Computed values

orthorhombic FeBaF₄ (Cmc2₁, #36), Cu-for-Fe substitution (Cu_{Fe}), substituted fraction x = 1/4
functional: DFT (PBE)
ΔE_sub: 0.2 eV

rhombohedral AlAgTe₂ (R3m, #160), Pb-for-Al substitution (Pb_{Al}), substituted fraction x = 1/7
functional: DFT (PBE)
ΔE_sub: -0.2 eV

tetragonal GeFe₂O₄ (I4₁/amd, #141), In-for-Ge substitution (In_{Ge}), substituted fraction x = 1/4
functional: DFT (PBEsol)
remark: doubtful
ΔE_sub: 0.4 eV

trigonal Si₂CGe (P3m1, #156), S-for-C substitution (S_{C}), substituted fraction x = 1/9
functional: DFT (PBE)
ΔE_sub: -0.5 eV